formula  space group  case  method  remark  carbon-13 contact hyperfine coupling [MHz]  dipolar part of the ¹³C hyperfine interaction, (A∥ − A<sub>iso</sub>)/2 [MHz]  net spin within the atom's Voronoi cell [electrons]  N<sub>s</sub>↑ − N<sub>s</sub>↓ in the atom's PAW sphere [electrons]  N<sub>p</sub>↑ − N<sub>p</sub>↓ in the atom's PAW sphere [electrons]
carbon (C)  Fd-3m  vacancy–Be complex (Vac<sub>C</sub>–Be<sub>C</sub>), charge -2, spin 1, about C3v symmetry, nucleus: C with 4 C at 1.54 to 1.56 Å, 2.47 Å from the atom with the most spin, mean of 3 alike  HSE06  -  11.9  1.68  0.025  0.004  0.016
4H-carborundum  -  Pd-on-Si substitution (Pd<sub>Si</sub>), 4H polytype, charge -2, spin 1, on the hexagonal site of Si, about C3v symmetry, nucleus: C with 4 Si at 1.87 to 1.91 Å, 4.8 Å from the atom with the most spin, mean of 3 alike  HSE06  the ground state is unsure  2.46  0.53  0.008  0.001  0.004